Computed values

Ti3CoBe8 in R3m
functional: r2SCAN
principal component of the electric field gradient at the cobalt site: -0.87 ×10²¹ V/m²
EFG asymmetry parameter η at the Co site: 0.00
magnitude of e²qQ/h at the Co site: 8.86 MHz
Co NQR frequency ν_NQR (highest line): 1.90 MHz

CrWO4 in Pc
functional: r2SCAN+U
principal component of the electric field gradient at the chromium site: -1.49 ×10²¹ V/m²
EFG asymmetry parameter η at the Cr site: 0.20
magnitude of e²qQ/h at the Cr site: 5.40 MHz
Cr NQR frequency ν_NQR (highest line): 2.72 MHz
principal component of the electric field gradient at the tungsten site: 22.6 ×10²¹ V/m²
EFG asymmetry parameter η at the W site: 0.24